Calculated properties

r2SCAN run on Ga4Al5(100) surface (space group Cmmm, no. 65), outermost layer Ga2Al, subsurface 3 Al finished: WF = 4.2 eV
r2SCAN run on antiperovskite Co3ZnC(110) surface, outermost layer CoZnC, subsurface 2 Co finished: WF = 4.5 eV
r2SCAN run on Y2ScMgO (space group P4/mmm), (001) surface, ending in Y2O over ScMg finished: WF = 3.0 eV
r2SCAN run on D022 TaPd3(101) surface (space group I4/mmm, no. 139), outermost layer a half layer of Pd, subsurface Pd and Ta finished: WF = 4.5 eV
r2SCAN run on Ta3ZnN(130) surface (space group Cmcm, no. 63), outermost layer Zn, subsurface Ta finished: WF = 4.4 eV
r2SCAN run on BaZnGa2Si(112) surface (space group Imm2, no. 44), outermost layer Si, subsurface BaZnGa finished: WF = 3.7 eV
r2SCAN run on Ba6Ag2N(010) surface (space group P2_1/c, no. 14), outermost layer Ba, subsurface Ag finished: WF = 2.3 eV
r2SCAN+rVV10 run on ZrTiGe2Te2(001) surface (space group P4mm, no. 99), outermost layer Te, subsurface Ti finished: WF = 5.0 eV
r2SCAN run on Ca2Au(101) surface (space group Pnma, no. 62), outermost layer CaAu, subsurface Ca finished: WF = 3.0 eV
r2SCAN+rVV10 run on BaSrAs6(001) surface (space group Cm, no. 8), outermost layer Sr, subsurface 3 As finished: WF = 2.8 eV
r2SCAN run on HfTi4N4(110) surface (space group I4/m, no. 87), outermost layer Hf, subsurface TiN finished: WF = 3.2 eV
r2SCAN run on ZrCuGe (space group Pnma), (210) surface, ending in Ge over Zr finished: WF = 4.2 eV